DFT results

When cleavage through a sheet of P on Rh sites in the (111) plane of Rh (space group Fm-3m) (4.0 P per nm² or 1 per 4 primitive cells of the plane, neutral cell, cut between atomic planes 2.19 Å apart) is calculated with r2SCAN+rVV10 on r2SCAN geometries (remark: not checked against measurements), the change in the rigid work of separation per P atom (from the pure crystal's) is -1.12 eV, the peak traction (in rigid separation, estimated at r2SCAN's peak opening) is 32.0 GPa and the relative change in the peak traction (from the pure crystal's, estimated at r2SCAN's peak opening) is -13.8 %.